DFT-r2SCAN gives monoclinic In<sub>5</sub>BP<sub>4</sub>Sb<sub>2</sub> [Pm] an average B-site bond length (4 nearest neighbors) of 2.289 Å.

DFT-r2SCAN predicts that monoclinic Sc<sub>6</sub>InBAl<sub>4</sub>N<sub>12</sub> [Cm] has an average B-site bond length (4 nearest neighbors) of 1.739 Å.

DFT-r2SCAN predicts that monoclinic In<sub>3</sub>B<sub>2</sub>As<sub>2</sub>Sb<sub>3</sub> [Cm] has an average B-site bond length (4 nearest neighbors) of 2.322 Å.

DFT-r2SCAN gives monoclinic In<sub>3</sub>BP<sub>2</sub>Sb<sub>2</sub> [Pm] an average B-site bond length (4 nearest neighbors) of 2.043 Å.

DFT-r2SCAN predicts that monoclinic In<sub>2</sub>BAl<sub>5</sub>N<sub>8</sub> [Cm] has an average B-site bond length (4 nearest neighbors) of 1.730 Å.